With HSE06, we obtain for AuAgK2Cl5F [No. 42] a density of 3.490 g/cm³, a mean distance to the nearest neighbour of 2.497 Å, a lattice constant a of 10.21 Å, a lattice constant b of 11.25 Å, a lattice constant c of 9.597 Å and a mean distance from the K site to its 12 nearest neighbours of 3.682 Å. With LDA, we obtain for Zn2PdY3 [No. 123] (uniaxial strain ∥ [001]: +2.4%) a density of states within about 0.2 eV of the Fermi level of 0.743 states/eV per atom. With MACE-MPA-0 (machine-learned potential), we obtain for Lu2BaO4 [No. 227] a lowest optical phonon at the zone centre (negative if imaginary) of 78.96 cm⁻¹. With r2SCAN, we obtain for Ni4In [No. 71] (AFM stacking of FM (010) layers) a density of 9.446 g/cm³ and a mean distance to the nearest neighbour of 2.457 Å. Calculations on Fe4NbHf3 [No. 123] with PBEsol (remark: without LO-TO splitting) yield a top optical phonon of 250 cm⁻¹. Calculations on TlAg4Sc5 [No. 123] with PBEsol yield an energy of formation of -0.32 eV per atom. Calculations on H4MnAs3NS6 [R3] (+0.75% biaxial strain in the (0001) plane) with r2SCAN+rVV10 yield a net moment of 0.33 μB per atom. With r2SCANh, we obtain for In2BiLaO6 [No. 187] a calculated smallest direct gap of 3.381 eV. When Ni3Sb (δ, Pmmn) is measured, the formation enthalpy is -75.3 kJ/mol. Calculations on Ni3Sb [P63/mmc] with HSE06 yield an energy of formation of -0.15 eV per atom. With r2SCAN+rVV10, we obtain for Pt2NbSe5Te [No. 156] an energy of formation of -0.53 eV per atom. Calculations on CuAg [No. 11] (uniaxial strain ∥ [001]: +1.5%) with r2SCAN yield a volume of 14.5 Å³ per atom. Calculations on GaAl3Pt10Y2 [No. 38] with SCAN+rVV10 yield a density of states within about 0.4 eV of the Fermi level of 0.232 states/eV per atom. With rVV10, we obtain for Nb2WSe6 [C2/m] a volume of 22.6 Å³ per atom. Calculations on InYOTe2 [No. 129] (constrained to the YInOSe2 lattice) with r2SCAN yield a mean distance to the nearest neighbour of 2.534 Å and a mean distance from the Te site to its first shell of neighbours of 2.796 Å. With r2SCAN, we obtain for Ge4Sn4S2Te5Se [No. 10] (+1.5% equibiaxial strain in (001)) a volume of 27.2 Å³ per atom. Calculations on NbVCN [No. 12] (pressure: 6 GPa) with r2SCAN yield a lattice constant a of 10.10 Å, a lattice constant b of 3.030 Å, a lattice constant c of 5.249 Å, a density of 7.140 g/cm³, a mean distance to the nearest neighbour of 2.061 Å and a shortest distance from Nb to its first shell of neighbours of 2.089 Å. Calculations on Al2Hg4Y3 [No. 12] (constrained to the Y3Zn4Al2 lattice) with HISS yield a density of states within about 0.2 eV of the Fermi level of 0.367 states/eV per atom. With PBEsol, we obtain for GeC [No. 156] (pressure: 20 GPa) (remark: without LO-TO splitting) a top optical phonon of 869 cm⁻¹. Calculations on TiGeO4 [No. 12] (C2/m ordered phase, 75% dissimilar pairs) with HSE06 yield an onset of strong absorption (10 per μm) of 4.824 eV, a reflectance at 589 nm of 12.88 %, a refractive index at 589 nm of 2.119, an extinction coefficient at 589 nm of 0.000, a refractive index at 193 nm of 2.099 and an extinction coefficient at 193 nm of 0.950. With HISS+SOC, we obtain for SnNi2La2SiAs2 [No. 99] (+1% (001) biaxial strain, out-of-plane dimension fixed) a calculated band gap of 0.00 eV. Calculations on PbMgS2 [P3m1] with PBEsol yield a volume of 27.7 Å³ per atom. With EAM (force field), we obtain for epsilon-Co [No. 213] (-2.4% equibiaxial strain in (001)) an energy relative to the unstrained cell of 9.506 meV/atom and a mean in-plane stress, positive in tension of -5.606 GPa. Calculations on CuNi6Os [No. 123] with r2SCAN+rVV10 yield a calculated band gap of 0.00 eV. In experiments on BaF2 (Fm-3m) at ambient pressure, the band gap is 10.6 eV. Calculations on BaF2 [P63/mmc] (at 16 GPa) with HSE06 yield a calculated band gap of 7.82 eV. Experimentally, NbC (fcc, Fm-3m) has a Poisson's ratio of 0.21. Calculations on NbC [No. 187] with PBEsol yield an elastic constant C13 of 144.1 GPa, an elastic constant C33 of 724.5 GPa, an elastic constant C44 of 46.52 GPa and a Poisson's ratio (Hill average) of 0.334. With DD-PBE0, we obtain for SOI2 [P21/c] (at 1 GPa) a calculated band gap of 1.87 eV. Calculations on In3S4 [No. 65] with LDA yield an energy of formation of -0.76 eV per atom. Calculations on Cr6In6P2N [C2/m] with r2SCAN yield a density of states within about 0.4 eV of the Fermi level of 0.497 states/eV per atom, a spin polarisation near the Fermi level of -1.62 % and a largest spin moment on one atom of 3.146 μB. With PBEsol, we obtain for RuScNaH6 [No. 216] a lowest optical phonon at the zone centre (negative if imaginary) of 184.0 cm⁻¹. With HSE06, we obtain for Hf2S [No. 194] (remark: doubtful) a density of states within about 0.2 eV of the Fermi level of 0.335 states/eV per atom. Calculations on SnY2 [No. 129] with PET-MAD-S 1.6 (machine-learned potential) yield a bulk modulus of 56 GPa. Calculations on BiTiPb2Se6 [No. 148] (-3% equibiaxial strain in (0001)) with PBEsol yield a density of states within about 0.2 eV of the Fermi level of 0.434 states/eV per atom, an energy relative to the unstrained cell of 5.904 meV/atom and a mean in-plane stress, positive in tension of -1.110 GPa.